Computed values

Within HSE, a neutral Pt vacancy (V_Pt) (12-fold site) in calcium platinum palladium boride Ca₃Pt₆PdB₂ (space group C2/m) (36-site supercell, all Δμ = 0 relative to the elemental phases) (remark: doubtful: it includes the strain energy of another functional's geometry) is found to have a formation enthalpy of 2.59 eV. A neutral O vacancy (V_O) (4-fold site) in K₄RuN₆O₁₂ (space group R3̄) (46-site supercell, all Δμ = 0 relative to the elemental phases) was studied in MACE-MPA-0 (machine-learned potential), where its formation enthalpy equals 2.29 eV. Within r²SCAN, a neutral Rh vacancy (V_Rh) in barium rhodium bismuth oxide Ba₃Rh₂BiO₉ (space group P3̄m1) (30-site supercell, all Δμ = 0 relative to the elemental phases) (remark: doubtful) is found to have a formation enthalpy of 3.78 eV. Within GGA-PBEsol, a neutral As interstitial in Ga4PAs3 (space group Pm) (32-atom cell, from the pure elements) is found to have a formation enthalpy of 3.67 eV. Within HSE, a neutral I vacancy (V_I) in a sheet of Sc₂S₂BrI (36-site supercell, all Δμ = 0 relative to the elemental phases) (remark: doubtful: it includes the strain energy of another functional's geometry) is found to have a formation enthalpy of 2.85 eV. Within LDA, a neutral interstitial O atom (Oᵢ) in In₄BSb₅ (space group Cm) (30-site supercell, all Δμ = 0 relative to the elemental phases) (remark: doubtful: it includes the strain energy of another functional's geometry) is found to have a formation enthalpy of -3.41 eV. Within r2SCAN-L, a neutral interstitial B atom (Bᵢ) in tantalum niobium carbide Ta₅NbC₆ (space group P3̄m1) (48-site supercell, all Δμ = 0 relative to the elemental phases) (remark: doubtful: it includes the strain energy of another functional's geometry) is found to have a formation enthalpy of 3.70 eV. Within LDA, a neutral O interstitial in NiCu3 (space group C2/m) (32-atom cell, Ni-rich) (remark: doubtful: it includes the strain energy of another functional's geometry) is found to have a formation enthalpy of -0.39 eV. Within HSE, a neutral Ce vacancy in CeCr2CSi2 (space group P4/mmm) (24-atom cell, from the pure elements) (remark: doubtful: it includes the strain energy of another functional's geometry) is found to have a formation enthalpy of 4.86 eV. A neutral Ru vacancy (V_Ru) in LaRu₂SiAs (space group I4mm) (25-site supercell, all Δμ = 0 relative to the elemental phases) was studied in HSE (remark: doubtful: it includes the strain energy of another functional's geometry), where its formation enthalpy equals 2.30 eV. A neutral Ba vacancy in Ba2ZnAl7 (space group P-4m2) (40-atom cell, from the pure elements) was studied in r²SCAN (remark: doubtful), where its formation enthalpy equals 3.57 eV. Within r²SCAN, a neutral O interstitial in YCuAs2 (space group C2/m) (32-atom cell, from the pure elements) is found to have a formation enthalpy of -1.97 eV. Neutral antisite P on the Ga sublattice (P_Ga) (site 1 of 2) in GaBP₂ (space group P3m1) (32-site supercell, all Δμ = 0 relative to the elemental phases) was studied in TM (remark: doubtful: it includes the strain energy of another functional's geometry), where its formation enthalpy equals 2.05 eV. A neutral Sb vacancy (V_Sb) (4-fold site) in barium palladium gallium antimonide Ba₂Pd₄GaSb₃ (space group P4̄m2) (30-site supercell, all Δμ = 0 relative to the elemental phases) was studied in r2SCAN+SOC (remark: doubtful: it includes the strain energy of another functional's geometry), where its formation enthalpy equals 2.31 eV. Within MACE-MPA-0 (machine-learned potential), a neutral Ni vacancy (Vac_Ni) in VNi₂Ga intermetallic (space group P6₃/mmc) (32-site supercell, all Δμ = 0 relative to the elemental phases) is found to have a formation enthalpy of 1.18 eV. A neutral P vacancy (site 1 of 2) in Na2CaP2O7 (space group P-1) (48-atom cell, from the pure elements) was studied in SOGGA (remark: doubtful: it includes the strain energy of another functional's geometry), where its formation enthalpy equals 15.22 eV. Neutral antisite Ni on the Cu sublattice (Ni_Cu) in HfNiCuIn intermetallic (space group P3̄m1) (32-site supercell, all Δμ = 0 relative to the elemental phases) was studied in r2SCAN+rVV10, where its formation enthalpy equals -0.36 eV. Within GGA-PBEsol, neutral antisite Cr on the Pd sublattice (Cr_Pd) in a sheet of chromium palladium oxide CrPd₂O₆ (27-site supercell, all Δμ = 0 relative to the elemental phases) is found to have a formation enthalpy of -3.92 eV. A neutral Hf vacancy (V_Hf) (site 3 of 3) in Hf₅TaC₄N₂ (space group P3̄m1) (36-site supercell, all Δμ = 0 relative to the elemental phases) was studied in SevenNet-0 (machine-learned potential), where its formation enthalpy equals 3.98 eV. Within GGA-PBEsol, a neutral N vacancy in Hf2TiInN (space group P4/mmm) (30-atom cell, from the pure elements) is found to have a formation enthalpy of 3.85 eV. Within HSE, neutral antisite In on the Nb sublattice (In_Nb) in indium niobium oxide InNbO₄ (space group Pnc2) (24-site supercell, all Δμ = 0 relative to the elemental phases) is found to have a formation enthalpy of 8.95 eV. Within MACE-MPA-0 (machine-learned potential), neutral antisite In on the P sublattice (In_P) (site 5 of 6) in indium gallium aluminum phosphide InGaAl₄P₆ (space group P3m1) (36-site supercell, all Δμ = 0 relative to the elemental phases) is found to have a formation enthalpy of 3.04 eV. Neutral antisite Co on the Ge sublattice (Co_Ge) in Hf₄Co₇Ge₃Si₃ (space group R3m) (34-site supercell, all Δμ = 0 relative to the elemental phases) was studied in GGA-PBEsol, where its formation enthalpy equals 1.59 eV. A neutral interstitial H atom (Hᵢ) in barium iridium palladium oxide BaIrPdO₆ (space group P312) (27-site supercell, all Δμ = 0 relative to the elemental phases) was studied in GGA-PBEsol, where its formation enthalpy equals -1.18 eV.